Task: estimate the r2SCAN result for tetragonal NdMnAsO in P4/nmm (remark: 4f levels left out).
Answer: calculated band gap 0.90 eV

Q: What does HSE06 give for M'-dysprosium tantalate (remark: 4f levels left out)?
A: The calculated band gap is 5.69 eV.

Q: What does r2SCAN give for KCaNb2O6F in Imma?
A: The calculated band gap is 3.42 eV.

Q: What does HSE06 give for tetragonal K3Cd2Cl2F5 in I4/mmm?
A: The calculated band gap is 5.29 eV.